DFT results

Cl:Si0.5Ge0.5(100)-(2×1) with both atoms of every dimer singly Cl-terminated, surface Ge atom (bonded to Cl, 2 Ge and Si; 2.0 Å below the surface's top heavy atom)
functional: r2SCAN+rVV10
remark: one random arrangement of the alloy
bond length Ge-Cl: 2.16 Å
shortest bond length Ge-Ge: 2.44 Å
longest bond length Ge-Ge: 2.45 Å
bond length Ge-Si: 2.47 Å